{"compound": "3C-SiC", "space_group": "F-43m", "system": "P migration by the vacancy mechanism, path: the lowest for long-range travel, on Si's site, paired with a vacancy of Si, charge 0", "method": "HSE06", "remark": "a rival form or path lies close; not checked against measurements", "migration volume (positive if pressure raises the barrier) [Å³]": 9.0, "slope of the migration barrier with tensile biaxial strain in the (001) plane (minimum over orientations) [meV/%]": -270, "slope of the migration barrier with tensile biaxial strain in the (001) plane (maximum over orientations) [meV/%]": 21, "slope of the migration barrier with tensile strain under uniaxial stress along [110] (minimum over orientations) [meV/%]": -143, "slope of the migration barrier with tensile strain under uniaxial stress along [110] (maximum over orientations) [meV/%]": 68}
{"compound": "CaF2", "space_group": "No. 225", "system": "In interstitial migration, path: the lowest for long-range travel, charge +1", "method": "HSE06", "remark": "depends on the cell's size; a rival form or path lies close; not checked against measurements", "migration volume (positive if pressure raises the barrier) [Å³]": 0.5, "slope of the migration barrier with tensile biaxial strain in the (001) plane (minimum over orientations) [meV/%]": -54, "slope of the migration barrier with tensile biaxial strain in the (001) plane (maximum over orientations) [meV/%]": 22, "slope of the migration barrier with tensile strain under uniaxial stress along [110] (minimum over orientations) [meV/%]": -128, "slope of the migration barrier with tensile strain under uniaxial stress along [110] (maximum over orientations) [meV/%]": 100}
{"compound": "hcp Co", "space_group": "No. 194", "system": "vacancy-mediated W diffusion on the Co sublattice, path: the lowest for long-range travel", "method": "RPBE", "remark": "this method missed its lab check", "migration volume (positive if pressure raises the barrier) [Å³]": 1.4, "slope of the migration barrier with tensile biaxial strain in the (001) plane [meV/%]": -25, "slope of the migration barrier with tensile strain under uniaxial stress along [100] (minimum over orientations) [meV/%]": -38, "slope of the migration barrier with tensile strain under uniaxial stress along [100] (maximum over orientations) [meV/%]": 49}
{"compound": "rocksalt NZr", "space_group": "No. 225", "system": "vacancy-mediated In diffusion on the Zr sublattice, path: the lowest for long-range travel", "method": "RPBE", "remark": "a rival form or path lies close; not checked against measurements", "migration volume (positive if pressure raises the barrier) [Å³]": 8.9, "slope of the migration barrier with tensile biaxial strain in the (001) plane (minimum over orientations) [meV/%]": -255, "slope of the migration barrier with tensile biaxial strain in the (001) plane (maximum over orientations) [meV/%]": -182, "slope of the migration barrier with tensile strain under uniaxial stress along [100] (minimum over orientations) [meV/%]": -105, "slope of the migration barrier with tensile strain under uniaxial stress along [100] (maximum over orientations) [meV/%]": -45}
{"compound": "rhombohedral LaAlO3", "space_group": "R-3c", "system": "Ca migration by the interstitial mechanism, path: the lowest for long-range travel along one line, charge +2", "method": "HSE06", "remark": "rough, as the host's stress is far from linear; a rival form or path lies close; an unconfirmed saddle; not checked against measurements", "migration volume (positive if pressure raises the barrier) [Å³]": 3.5, "slope of the migration barrier with tensile biaxial strain in the (001) plane [meV/%]": -266, "slope of the migration barrier with tensile strain under uniaxial stress along [100] (minimum over orientations) [meV/%]": -270, "slope of the migration barrier with tensile strain under uniaxial stress along [100] (maximum over orientations) [meV/%]": 84}
{"compound": "A-type La2O3", "system": "Pd interstitial migration, path: the lowest for long-range travel within one plane, charge +2", "method": "PBEsol", "remark": "a rival form or path lies close; not checked against measurements", "migration volume (positive if pressure raises the barrier) [Å³]": 7.9, "slope of the migration barrier with tensile biaxial strain in the (001) plane [meV/%]": 65, "slope of the migration barrier with tensile strain under uniaxial stress along [100] (minimum over orientations) [meV/%]": -23, "slope of the migration barrier with tensile strain under uniaxial stress along [100] (maximum over orientations) [meV/%]": 43}
{"compound": "zincblende InP", "system": "vacancy-mediated Y diffusion on the In sublattice, path: the lowest for long-range travel, charge -3", "method": "HSE06", "remark": "a rival form or path lies close; the same calculation in r2SCAN missed its lab check", "migration volume (positive if pressure raises the barrier) [Å³]": -2.0, "slope of the migration barrier with tensile biaxial strain in the (001) plane (minimum over orientations) [meV/%]": -42, "slope of the migration barrier with tensile biaxial strain in the (001) plane (maximum over orientations) [meV/%]": 92, "slope of the migration barrier with tensile strain under uniaxial stress along [110] (minimum over orientations) [meV/%]": -27, "slope of the migration barrier with tensile strain under uniaxial stress along [110] (maximum over orientations) [meV/%]": 81}
{"compound": "cubic Sc2O3", "space_group": "Ia-3", "system": "Mn migration by the interstitial mechanism, path: the lowest for long-range travel, charge +3", "method": "r²SCAN", "remark": "a rival form or path lies close; not checked against measurements", "migration volume (positive if pressure raises the barrier) [Å³]": 5.3}